DFT results

WPdGe (space group P-62m)
functional: MACE-MPA-0 (machine-learned potential)
heat of formation: 0.06 eV atom⁻¹